the reaction AlCl3* → AlCl2* + Cl* on Ni(111) | RPBE//rev-vdW-DF2 (remark: it probably has a faster way to split; DFT didn't follow the whole path) | forward activation barrier from the adsorbed reactant: 0.05 eV | TS energy vs. gas-phase reactant: -0.63 eV
fragmentation of surface-bound Al(N(CH3)2)3Cl into Al(N(CH3)2)2Cl and N(CH3)2 adsorbates on the (110) face of RuAl with a mixed aluminum–ruthenium top layer | optB88-vdW//rev-vdW-DF2 (remark: the same calculation in rev-vdW-DF2 missed its lab check) | forward activation barrier from the adsorbed reactant: 0.45 eV
TiSi2(131) surface step Si2Cl6(ad) → SiCl2SiCl3(ad) + Cl(ad) (Strukturbericht C54, Si/Ti-terminated, cell edges a < b < c) | optB88-vdW//rev-vdW-DF2 (remark: the same calculation in rev-vdW-DF2 missed its lab check; the saddle is mainly another motion than the bond's breaking) | forward activation barrier from the adsorbed reactant: 0.12 eV | TS energy vs. gas-phase reactant: -1.18 eV
elementary step HCOOH* → CHOH* + O* on F-covered Ir(211) with 12.8 preadsorbed F atoms per nm², 1.09 nm² cell | RPBE//rev-vdW-DF2 (remark: the layer rearranges into a higher form than its reference, and a lower one may exist; the barrier may be too low, as DFT didn't follow the whole path) | forward activation barrier from the adsorbed reactant: 2.88 eV | transition-state energy relative to the separately adsorbed products: 2.21 eV | TS energy vs. gas-phase reactant: 2.66 eV | ΔETS relative to the clean surface (gas-phase reference for both): 2.26 eV
formation of CH3N(CH2)NH2* and H* from (CH3)2NNH2* on the Rh(111) slab with Cp preadsorbed at a surface density of 1.9 nm⁻², 1.57 nm² cell | RPBE//rev-vdW-DF2 (remark: the reactant is unbound in this method, so this means little) | forward activation barrier from the adsorbed reactant: 0.92 eV
dissociation of adsorbed N2H4 into adsorbed NH2NH and H on N(CH3)2-precovered Mo(321) (3.6 N(CH3)2 per nm²), 1.11 nm² cell | rev-vdW-DF2 (remark: this method missed its lab check on clean surfaces' barriers) | forward activation barrier from the adsorbed reactant: 0.48 eV | transition-state energy relative to the separately adsorbed products: 1.91 eV | ΔETS relative to the clean surface (gas-phase reference for both): 0.57 eV
reaction SiCl3OH* → SiCl3* + OH* on Si-terminated tetragonal WSi2(112) precovered with 12.9 O per nm², 1.24 nm² cell | optB88-vdW//rev-vdW-DF2 (remark: the same calculation in rev-vdW-DF2 missed its lab check on clean surfaces' barriers; the surface itself rearranges; it may split as it lands; may include a further rebuilding of the surface; only an estimate, as no saddle converged) | forward activation barrier from the adsorbed reactant: 1.73 eV
reaction CoCp(CO)2* → CoCp(CO)* + CO* on Co/Si-terminated CoSi2(110) | RPBE//rev-vdW-DF2 (remark: it probably has a faster way to split) | forward activation barrier from the adsorbed reactant: 0.45 eV | TS energy vs. gas-phase reactant: 0.17 eV
the reaction SiHI3* → SiI3* + H* on Mo/Si-terminated tetragonal MoSi2(110) | optB88-vdW//rev-vdW-DF2 (remark: the same calculation in rev-vdW-DF2 missed its lab check; it probably has a faster way to split) | forward activation barrier from the adsorbed reactant: 0.60 eV | TS energy vs. gas-phase reactant: -2.47 eV
the reaction Al(CH3CH(CH2)CH3)2F* → Al(CH3CH(CH2)CH3)2* + F* on Al-terminated NiAl(100) | r2SCAN+rVV10//rev-vdW-DF2 (remark: the same calculation in rev-vdW-DF2 missed its lab check) | forward activation barrier from the adsorbed reactant: 0.60 eV | TS energy vs. gas-phase reactant: -2.05 eV
the reaction Al(CH3CH(CH2)CH3)(CH2CHCH2)* → Al(CH3CH(CH2)CH3)* + CH2CHCH2* on Al-terminated Ni2Al3(10-11) | rev-vdW-DF2 (remark: this method missed its lab check; the saddle has no imaginary mode on a rigid slab; the barrier may be too low, as DFT didn't follow the whole path) | forward activation barrier from the adsorbed reactant: 0.10 eV
hydrogen loss from adsorbed SiHCl2 (SiHCl2* → SiCl2* + H*) on the Ni/Si-terminated NiSi(010) slab with bulk axes b < a < c | r2SCAN+rVV10//rev-vdW-DF2 (remark: the same calculation in rev-vdW-DF2 missed its lab check) | forward activation barrier from the adsorbed reactant: 0.47 eV
the reaction CH3CH(CH3)OH* → CH3C(CH3)OH* + H* on Ru(0001) precovered with 1.3 hfac per nm², 1.59 nm² cell, hfac: hexafluoroacetylacetonate | optB88-vdW//rev-vdW-DF2 (remark: the same calculation in rev-vdW-DF2 missed its lab check on clean surfaces' barriers) | forward activation barrier from the adsorbed reactant: 1.07 eV
reaction Hf(CH3O)(MeCp)(CH3)* → Hf(MeCp)(CH3)* + CH3O* on Si-terminated HfSi(210) (axes b < c < a) | r2SCAN+rVV10//rev-vdW-DF2 (remark: the same calculation in rev-vdW-DF2 missed its lab check) | forward activation barrier from the adsorbed reactant: 1.42 eV
reaction Cu(P(CH3)3)(acac)* → Cu(CH3C(O)CHC(CH2)O)(P(CH3)3)* + H* on Al-terminated θ-CuAl2(001) precovered with 2.7 CH3CH(CH2)CH3 per nm², 1.83 nm² cell, acac: acetylacetonate | RPBE//rev-vdW-DF2 (remark: the surface itself rearranges; a bond is so stretched that an adsorbate may be little more than its pieces; the layer rearranges into a higher form than its reference, and a lower one may exist; an adsorbed state may be short-lived; it may split as it lands; the search may have missed a lower arrangement of the layer) | forward activation barrier from the adsorbed reactant: 1.82 eV
the reaction HCl* → Cl* + H* on Al/Cu-terminated η2-CuAl(001) (axes b < c < a) | optB88-vdW//rev-vdW-DF2 (remark: the same calculation in rev-vdW-DF2 missed its lab check) | forward activation barrier from the adsorbed reactant: 0.05 eV | TS energy vs. gas-phase reactant: -0.30 eV